According to DFT-PBEsol, anatase TiO2:Ga,Ta (4 Ga and 4 Ta at Ti sites, 8-formula-unit cell) (lowest arrangement found, stress-free, space group P2/c, the ideal anatase cell's axes a ≤ b, single domain at 0 K and fixed strain) (remark: the same calculation in r2SCAN+rVV10 missed its lab check) has a directionally averaged static relative permittivity ε_r of 14.9, a static κ along the a axis of 15.5, a static κ along the b axis of 15.5 and a c-axis static dielectric constant of 13.7. According to r²SCAN+rVV10, La-doped polar orthorhombic HfO2 (Pca2₁) with La on 6.25% of cation sites and charge-compensating vacancies on 1.56% of O sites ((111) film at -2% biaxial strain, one quasi-random Hf30La2O63 cell) (remark: not checked against measurements) has an average clamped static dielectric constant of 21.5, a through-thickness static dielectric constant at fixed strain of 23.7, a mean optical dielectric constant of 4.72, a static relative permittivity ε_r along the long axis a at constant strain of 20.0, an ε_b at fixed strain (static) of 21.9 and a static dielectric constant along the polar c axis at fixed strain of 22.5. At the r²SCAN+rVV10 level, monoclinic (P21/c) ZrO2 where La and Si occupy 6.25% and 3.12% of the cation sites and compensating vacancies occupy 1.56% of the O sites (stress-free, one quasi-random Zr29La2SiO63 cell) (remark: the monoclinic phase is strongly distorted) shows an average clamped static dielectric constant of 20.6, a lowest eigenvalue of the clamped static dielectric tensor of 17.4, an intermediate principal value of the clamped static dielectric tensor of 20.7 and a largest principal static dielectric constant at fixed strain of 23.5. At the r²SCAN+rVV10 level, Sr-doped tetragonal (P42/nmc) Hf0.5Zr0.5O2 with Sr on 3.12% of cation sites and compensating vacancies on 1.56% of O sites (clamped to the polar phase's (111) plane at +2% biaxial strain, in its own lowest orientation, one quasi-random Zr16Hf15SrO63 cell) (remark: this method missed its lab check; the tetragonal cell is distorted, and is tetragonal only on average) shows an average clamped static dielectric constant of 40.0, a static relative permittivity perpendicular to the film plane, strain held fixed, 4-fold axis inclined about 55° to the normal of 33.3, a lowest eigenvalue of the clamped static dielectric tensor of 20.9, an intermediate principal value of the clamped static dielectric tensor of 42.8 and a largest principal static dielectric constant at fixed strain of 56.4. According to DFT-PBEsol, rutile TiO2 with 1 Zn for Ti and 1 O vacancy in 12 formula units (lowest arrangement found, stress-free, space group Pm, the ideal rutile cell's axes a ≤ b, single domain at 0 K and fixed strain) (remark: the same calculation in r2SCAN+rVV10 missed its lab check; a very soft mode makes the permittivity uncertain along one axis; the cell is polar, so this may be a frozen ferroelectric's response; undoped rutile TiO2 comes out much too soft) has a directionally averaged static relative permittivity ε_r of 207, a static κ along the a axis of 110, a static κ along the b axis of 110 and a c-axis static dielectric constant of 399. According to DFT-PBEsol, tetragonal (P42/nmc) ZrO2 (clamped to the polar phase's (111) plane at -2% biaxial strain, in its own lowest orientation) (remark: the same calculation in r2SCAN+rVV10 missed its lab check) has an average clamped static dielectric constant of 50.7, a static relative permittivity perpendicular to the film plane, strain held fixed, 4-fold axis inclined about 55° to the normal of 71.1, a lowest eigenvalue of the clamped static dielectric tensor of 19.3, an intermediate principal value of the clamped static dielectric tensor of 42.0 and a largest principal static dielectric constant at fixed strain of 90.8. According to r²SCAN+rVV10, polar orthorhombic (Pca21) HfO2 with Y on 6.25% of the cation sites and compensating vacancies on 1.56% of the O sites ((111) film at +1% biaxial strain, one quasi-random Hf30Y2O63 cell) (remark: not checked against measurements) has an average clamped static dielectric constant of 22.1, a through-thickness static dielectric constant at fixed strain of 21.2, a mean optical dielectric constant of 4.66, a static relative permittivity ε_r along the long axis a at constant strain of 19.3, an ε_b at fixed strain (static) of 23.5 and a static dielectric constant along the polar c axis at fixed strain of 23.6. At the DFT (LDA) level, anatase TiO2 with 3 Ti replaced by Ga plus 1 Ga interstitial per 16 f.u. (lowest arrangement found, stress-free, space group P1, the ideal anatase cell's axes a ≤ b, single domain at 0 K and fixed strain) (remark: the same calculation in r2SCAN+rVV10 missed its lab check) shows a directionally averaged static relative permittivity ε_r of 41.6, a static κ along the a axis of 42.8, a static κ along the b axis of 57.3 and a c-axis static dielectric constant of 24.7. According to DFT-PBEsol, Ca-doped polar orthorhombic HfO2 (Pca2₁) with Ca on 3.12% of cation sites and charge-compensating vacancies on 1.56% of O sites ((111) film at +3% biaxial strain, one quasi-random Hf31CaO63 cell) (remark: not checked against measurements) has an average clamped static dielectric constant of 27.7, a through-thickness static dielectric constant at fixed strain of 26.2, a mean optical dielectric constant of 5.05, a static relative permittivity ε_r along the long axis a at constant strain of 22.3, an ε_b at fixed strain (static) of 29.9 and a static dielectric constant along the polar c axis at fixed strain of 30.8. According to hybrid DFT (HSE06), Eu-doped polar orthorhombic HfO2 (Pca2₁) with Eu on 12.5% of cation sites and charge-compensating vacancies on 3.12% of O sites (stress-free, one quasi-random Hf28Eu4O62 cell) has an average clamped static dielectric constant of 22.0, a static relative permittivity ε_r along the long axis a at constant strain of 19.1, an ε_b at fixed strain (static) of 22.4 and a static dielectric constant along the polar c axis at fixed strain of 24.4. At the DFT-PBEsol level, polar orthorhombic (Pca21) HfO2 with Sn on 6.25% of the cation sites ((111) film at 0% biaxial strain, one quasi-random Hf30Sn2O64 cell) (remark: not checked against measurements) shows an average clamped static dielectric constant of 22.2, a through-thickness static dielectric constant at fixed strain of 21.9, a mean optical dielectric constant of 5.14, a static relative permittivity ε_r along the long axis a at constant strain of 19.6, an ε_b at fixed strain (static) of 24.2 and a static dielectric constant along the polar c axis at fixed strain of 22.7. According to r²SCAN+rVV10, cobalt-doped HfO2, monoclinic P21/c polymorph, 3.12% cation-site substitution, 1.56% of O sites vacant as compensation (stress-free, one quasi-random Hf31CoO63 cell) has an average clamped static dielectric constant of 17.0, a lowest eigenvalue of the clamped static dielectric tensor of 14.1, an intermediate principal value of the clamped static dielectric tensor of 17.9 and a largest principal static dielectric constant at fixed strain of 19.1.